{"formula": "diamond cubic Si", "case": "(Va_Si + Va_Si) complex, charge -1, spin 1/2, about Cs symmetry, nucleus: Si with 3 Si at 2.34 to 2.35 Å, with the most spin", "xc": "PBEsol on HSE06 geometries", "remark": "the ground state is unsure; may not be the lowest state of this charge; another electronic state than HSE06's; may be spin-contaminated; not the lowest state that a search found; the isotropic part lacks core polarization", "isotropic hyperfine interaction with the ²⁹Si nucleus [MHz]": -6.59, "A_dip(²⁹Si) (A∥ = A_iso + 2A_dip) [MHz]": -0.93}